{"formula": "Ti5Si3", "sg": "P63/mcm", "case": "F trapped at a vacancy of Si, F next to 3 Ti", "xc": "r2SCAN", "remark": "not checked against measurements", "Eb of interstitial F to the vacancy (no ZPE, Eb > 0 for attraction) [eV]": 0.16, "Eb of interstitial F to the vacancy (with ZPE, Eb > 0 for attraction) [eV]": 0.15}